Scandium-site manganese in AlB2-type scandium diboride (on 1 of 8 sublattice sites) was studied in HSEsol, where its density of states within about 0.4 eV of the Fermi level equals 0.199 states/eV per atom, its spin polarisation near the Fermi level equals -16.09 % and its largest spin moment on one atom equals 3.932 μB.

Within PBEsol, the neutral yttrium self-interstitial in ordered YZn2Ga0.5Al1.5 (P-4m2) (supercell size: 30 atoms) is found to have a density of states within about 0.4 eV of the Fermi level of 0.323 states/eV per atom.

Neutral antisite tantalum on the niobium sublattice in ordered Ta0.6Nb0.4N (P-6m2) (supercell size: 40 atoms) was studied in r2SCAN+SOC, where its density of states within about 0.4 eV of the Fermi level equals 0.063 states/eV per atom.

Within HSE06, Ta3V2C5 (R-3m) is found to have a density of states within about 0.4 eV of the Fermi level of 0.335 states/eV per atom.

Within r2SCAN, niobium-site zirconium in Mo7Nb (R-3m) (on 1 of 4 sublattice sites) is found to have a density of states within about 0.4 eV of the Fermi level of 0.500 states/eV per atom.

PuRh9Ta2 (P-3m1) was studied in WC, where its density of states within about 0.4 eV of the Fermi level equals 1.175 states/eV per atom, its spin polarisation near the Fermi level equals 43.87 % and its largest spin moment on one atom equals 3.823 μB.

A neutral gold vacancy defect (site 1 of 4) in Ag5Au4InSn2 (P3m1) (supercell size: 48 atoms) was studied in MS-PBEl, where its density of states within about 0.4 eV of the Fermi level equals 0.311 states/eV per atom.

CuSc2Se (P21/m) was studied in HSEsol, where its density of states within about 0.4 eV of the Fermi level equals 0.466 states/eV per atom.